Simulation summary

rev-vdW-DF2//r2SCAN+rVV10 run on a-HfO₂ (6.7 OH/nm²), tetrakis(dimethylamido)hafnium adsorbed on a full inhibitor layer of 1-octanethiol (bound by OctSH + OH* → C8H17S* + H2O; 4.2 per nm²), 1.19 nm² supercell (remark: not checked against measurements; one patch of a glass that a learned potential made) finished: molecular adsorption energy (negative if bound) = -0.58 eV
rev-vdW-DF2//r2SCAN+rVV10 run on bare (0001) face of ruthenium, dimethylbis(methylcyclopentadienyl)hafnium adsorbed on a full inhibitor layer of (dimethylamino)trimethylsilane (bound by SiMe3(NMe2) → SiC5H14N* + ½ H2; 1.9 per nm²), 1.57 nm² supercell (remark: not checked against measurements) finished: molecular adsorption energy (negative if bound) = -0.66 eV